Calculated properties

elementary step CH3CH2CH2CH2* → CH3CH2CH2CH* + H* at the Al/Ir-terminated (110) surface of IrAl; harmonic transition-state theory on r²SCAN+rVV10//rev-vdW-DF2 (remark: the same calculation in rev-vdW-DF2 missed its lab check on barriers); lg(k_fwd/s⁻¹) at 200 °C: 8.3; lg(k_fwd/s⁻¹) at 300 °C: 9.2; lg(k_fwd/s⁻¹) at 400 °C: 9.9; log10 k_b (s⁻¹ per site, unit coverages) at 300 °C: 7.2
the reaction SiHCl3* → SiHCl2* + Cl* on Si-terminated tetragonal MoSi2(112); harmonic transition-state theory on r²SCAN+rVV10//rev-vdW-DF2 (remark: the same calculation in rev-vdW-DF2 missed its lab check on barriers); lg(k_fwd/s⁻¹) at 200 °C: 5.3; lg(k_fwd/s⁻¹) at 300 °C: 6.5; lg(k_fwd/s⁻¹) at 400 °C: 7.4; log10 k_b (s⁻¹ per site, unit coverages) at 300 °C: -5.6; common logarithm of the reaction probability per molecule striking the surface from the gas at 300 °C: -6.2
CCCHCCF2_ads → CCCHCCF_ads + F_ads on aluminum-terminated theta-phase CuAl2(001); harmonic transition-state theory on optB88-vdW//rev-vdW-DF2 (remark: the same calculation in rev-vdW-DF2 missed its lab check on barriers); lg(k_fwd/s⁻¹) at 200 °C: 10.3; lg(k_fwd/s⁻¹) at 300 °C: 10.7; lg(k_fwd/s⁻¹) at 400 °C: 11.0; log10 k_b (s⁻¹ per site, unit coverages) at 300 °C: -8.8
H loss from adsorbed Mo(NH2)Cl2 to give Mo(NH)Cl2* and H* on β-Mo2N(001) with Mo/N termination; harmonic transition-state theory on r²SCAN+rVV10//rev-vdW-DF2 (remark: the same calculation in rev-vdW-DF2 missed its lab check on barriers); lg(k_fwd/s⁻¹) at 200 °C: -2.4; lg(k_fwd/s⁻¹) at 300 °C: 0.4; lg(k_fwd/s⁻¹) at 400 °C: 2.4; log10 k_b (s⁻¹ per site, unit coverages) at 300 °C: -1.3
the reaction MoOI* → MoI* + O* on Mo(111); harmonic transition-state theory on rev-vdW-DF2 (remark: this method missed its lab check on barriers); lg(k_fwd/s⁻¹) at 200 °C: 3.6; lg(k_fwd/s⁻¹) at 300 °C: 5.2; lg(k_fwd/s⁻¹) at 400 °C: 6.4; log10 k_b (s⁻¹ per site, unit coverages) at 300 °C: 7.4
transfer of one H atom from SiH2N(C(CH3)(NCH(CH3)2))(CH(CH3)2)* to the Si-terminated NiSi2(111) surface, leaving SiHN(C(CH3)(NCH(CH3)2))(CH(CH3)2)*; harmonic transition-state theory on optB88-vdW//rev-vdW-DF2 (remark: the same calculation in rev-vdW-DF2 missed its lab check on barriers); lg(k_fwd/s⁻¹) at 200 °C: 6.1; lg(k_fwd/s⁻¹) at 300 °C: 7.4; lg(k_fwd/s⁻¹) at 400 °C: 8.3; log10 k_b (s⁻¹ per site, unit coverages) at 300 °C: 7.7
reaction AlH(CH3)2* → AlH(CH3)* + CH3* on Al/Ni-terminated NiAl(110) precovered with 8.5 CO per nm², periodic surface cell of 0.94 square nanometres; harmonic transition-state theory on RPBE//rev-vdW-DF2 (remark: the reactant is unbound in this method, so this means little); lg(k_fwd/s⁻¹) at 200 °C: 3.2; lg(k_fwd/s⁻¹) at 300 °C: 4.8; lg(k_fwd/s⁻¹) at 400 °C: 5.9
elementary step Ti(HI)(NH)I2* → Ti(NH)I2* + HI* on TiN(100) with mixed N/Ti termination; harmonic transition-state theory on optB88-vdW//rev-vdW-DF2 (remark: the same calculation in rev-vdW-DF2 missed its lab check on barriers); lg(k_fwd/s⁻¹) at 200 °C: 12.1; lg(k_fwd/s⁻¹) at 300 °C: 12.1; lg(k_fwd/s⁻¹) at 400 °C: 12.2; log10 k_b (s⁻¹ per site, unit coverages) at 300 °C: 12.3
elementary step AlI* → Al* + I* on the Al-terminated (110) surface of Al3Ta; harmonic transition-state theory on optB88-vdW//rev-vdW-DF2 (remark: the same calculation in rev-vdW-DF2 missed its lab check on barriers; the surface itself rearranges; the saddle has no imaginary mode on a rigid slab); lg(k_fwd/s⁻¹) at 200 °C: 11.4; lg(k_fwd/s⁻¹) at 300 °C: 11.6; lg(k_fwd/s⁻¹) at 400 °C: 11.8
the reaction SiHCl3* → SiHCl2* + Cl* on Rh(211); harmonic transition-state theory on optB88-vdW//rev-vdW-DF2 (remark: the same calculation in rev-vdW-DF2 missed its lab check on barriers; it probably has a faster way to split; the saddle is mainly another motion than the bond's breaking; further bonds break past the saddle); lg(k_fwd/s⁻¹) at 200 °C: 12.1; lg(k_fwd/s⁻¹) at 300 °C: 12.2; lg(k_fwd/s⁻¹) at 400 °C: 12.3; log10 k_b (s⁻¹ per site, unit coverages) at 300 °C: -3.5; common logarithm of the reaction probability per molecule striking the surface from the gas at 300 °C: 0.0
the reaction CH3C(O)CHO* + O* → CH3C(O)CO* + OH* on Cu(111); harmonic transition-state theory on rev-vdW-DF2 (remark: this method missed its lab check on barriers); log10 of the forward rate coefficient in s⁻¹ per surface site at 200 °C, for unit coverages of the reactants: 3.5; log10 of the forward rate coefficient in s⁻¹ per surface site at 300 °C, for unit coverages of the reactants: 5.4; log10 of the forward rate coefficient in s⁻¹ per surface site at 400 °C, for unit coverages of the reactants: 6.7; log10 k_b (s⁻¹ per site, unit coverages) at 300 °C: 3.6
the reaction CH3C(O)CHC(CH2)O* + O* → CH2C(O)CHC(CH2)O* + OH* on Pt(111); harmonic transition-state theory on RPBE//rev-vdW-DF2 (remark: the barrier may be too low, as DFT didn't follow the whole path); log10 of the forward rate coefficient in s⁻¹ per surface site at 200 °C, for unit coverages of the reactants: 0.2; log10 of the forward rate coefficient in s⁻¹ per surface site at 300 °C, for unit coverages of the reactants: 2.3; log10 of the forward rate coefficient in s⁻¹ per surface site at 400 °C, for unit coverages of the reactants: 3.7; log10 k_b (s⁻¹ per site, unit coverages) at 300 °C: 5.0
the reaction CH2N* → HCN* + H* on Si-terminated Mo5Si3(110); harmonic transition-state theory on RPBE//rev-vdW-DF2 (remark: the barrier may be too low, as DFT didn't follow the whole path); lg(k_fwd/s⁻¹) at 200 °C: 2.5; lg(k_fwd/s⁻¹) at 300 °C: 4.4; lg(k_fwd/s⁻¹) at 400 °C: 5.8; log10 k_b (s⁻¹ per site, unit coverages) at 300 °C: 6.8
dissociation of adsorbed CH2CHCHCH2 into CH2CHCHCH* and H* on Si-terminated C54 TiSi2(111); harmonic transition-state theory on optB88-vdW//rev-vdW-DF2 (remark: the same calculation in rev-vdW-DF2 missed its lab check on barriers); lg(k_fwd/s⁻¹) at 200 °C: 3.1; lg(k_fwd/s⁻¹) at 300 °C: 4.8; lg(k_fwd/s⁻¹) at 400 °C: 6.0; common logarithm of the reaction probability per molecule striking the surface from the gas at 300 °C: -3.0
ligand loss from adsorbed Ir(cyclo[C(CH2)CHCHCHCH])(chd) to give Ir(chd)* and cyclo[C(CH2)CHCHCHCH]* on Ir(211), chd: 1,3-cyclohexadiene; harmonic transition-state theory on rev-vdW-DF2 (remark: this method missed its lab check on barriers; a pose with a barely broken bond is lower; an earlier saddle may be higher); lg(k_fwd/s⁻¹) at 200 °C: 11.9; lg(k_fwd/s⁻¹) at 300 °C: 12.2; lg(k_fwd/s⁻¹) at 400 °C: 12.4
elementary step CHOH* → CH* + OH* on Al3Sc(111) with mixed Al/Sc termination; harmonic transition-state theory on optB88-vdW//rev-vdW-DF2 (remark: the same calculation in rev-vdW-DF2 missed its lab check on barriers); lg(k_fwd/s⁻¹) at 200 °C: 10.4; lg(k_fwd/s⁻¹) at 300 °C: 10.9; lg(k_fwd/s⁻¹) at 400 °C: 11.3; log10 k_b (s⁻¹ per site, unit coverages) at 300 °C: -2.9
the reaction Ir(cyclo[CCHCHCHCH])(CO)2* → Ir(CO)2* + cyclo[CCHCHCHCH]* on Si-terminated IrSi(011) (axes b < a < c); harmonic transition-state theory on optB88-vdW//rev-vdW-DF2 (remark: the same calculation in rev-vdW-DF2 missed its lab check on barriers); lg(k_fwd/s⁻¹) at 200 °C: 7.0; lg(k_fwd/s⁻¹) at 300 °C: 8.2; lg(k_fwd/s⁻¹) at 400 °C: 9.1; log10 k_b (s⁻¹ per site, unit coverages) at 300 °C: 5.1
elementary step COOH* → CO2* + H* at the Ni/Si-terminated (111) surface of NiSi; harmonic transition-state theory on optB88-vdW//rev-vdW-DF2 (remark: the same calculation in rev-vdW-DF2 missed its lab check on barriers); lg(k_fwd/s⁻¹) at 200 °C: 7.2; lg(k_fwd/s⁻¹) at 300 °C: 8.2; lg(k_fwd/s⁻¹) at 400 °C: 8.9; log10 k_b (s⁻¹ per site, unit coverages) at 300 °C: 1.3
the reaction SiHF3* → SiF3* + H* on Si-terminated Mo3Si(110); harmonic transition-state theory on optB88-vdW//rev-vdW-DF2 (remark: the same calculation in rev-vdW-DF2 missed its lab check on barriers); lg(k_fwd/s⁻¹) at 200 °C: 13.0; lg(k_fwd/s⁻¹) at 300 °C: 13.1; lg(k_fwd/s⁻¹) at 400 °C: 13.1; log10 k_b (s⁻¹ per site, unit coverages) at 300 °C: 12.4; common logarithm of the reaction probability per molecule striking the surface from the gas at 300 °C: 0.0
reaction Ru(EtCp)(dmpd)* + H* → Ru(EtCp)* + Hdmpd* on Ru(0001) precovered with 5.0 H per nm², 1.59 nm² cell, Hdmpd: 2,4-dimethyl-1,3-pentadiene, dmpd: 2,4-dimethylpentadienyl; harmonic transition-state theory on rev-vdW-DF2 (remark: this method missed its lab check on clean surfaces' barriers; the barrier may be too high, as the path starts above the reactants' lowest state; the search may have missed a lower arrangement of the layer; the barrier may be too low, as DFT didn't follow the whole path; DFT didn't follow the whole path; may be too fast, as any rise to the separated fragments isn't counted); log10 of the forward rate coefficient in s⁻¹ per surface site at 200 °C, for unit coverages of the reactants: 0.1; log10 of the forward rate coefficient in s⁻¹ per surface site at 300 °C, for unit coverages of the reactants: 2.4; log10 of the forward rate coefficient in s⁻¹ per surface site at 400 °C, for unit coverages of the reactants: 4.0
PF3* dissociation to PF2* + F* on Si-terminated PtSi(011) (cell axes ordered b < a < c); harmonic transition-state theory on RPBE//rev-vdW-DF2 (remark: the reactant is unbound in this method, so this means little); lg(k_fwd/s⁻¹) at 200 °C: 7.5; lg(k_fwd/s⁻¹) at 300 °C: 8.6; lg(k_fwd/s⁻¹) at 400 °C: 9.4
the reaction cyclo[CH(SiCl2)CHCHCHCH]* → (Cp)* + SiCl2* on Si-terminated TaSi2(10-12); harmonic transition-state theory on rev-vdW-DF2 (remark: this method missed its lab check on barriers; no saddle was found on the path); lg(k_fwd/s⁻¹) at 200 °C: 4.8; lg(k_fwd/s⁻¹) at 300 °C: 6.6; lg(k_fwd/s⁻¹) at 400 °C: 7.9; log10 k_b (s⁻¹ per site, unit coverages) at 300 °C: 8.8
reaction Al(N(CH3)2)2(Cp)* → Al(N(CH3)2)(Cp)* + N(CH3)2* on Al-terminated RuAl(100); harmonic transition-state theory on RPBE//rev-vdW-DF2; lg(k_fwd/s⁻¹) at 200 °C: 6.2; lg(k_fwd/s⁻¹) at 300 °C: 7.5; lg(k_fwd/s⁻¹) at 400 °C: 8.4; log10 k_b (s⁻¹ per site, unit coverages) at 300 °C: 7.1; common logarithm of the reaction probability per molecule striking the surface from the gas at 300 °C: -5.3
CH3C* dissociation into CH3* and C* on the Al-terminated γ-TiAl(110) surface; harmonic transition-state theory on rev-vdW-DF2 (remark: this method missed its lab check on barriers); lg(k_fwd/s⁻¹) at 200 °C: -1.2; lg(k_fwd/s⁻¹) at 300 °C: 1.3; lg(k_fwd/s⁻¹) at 400 °C: 3.0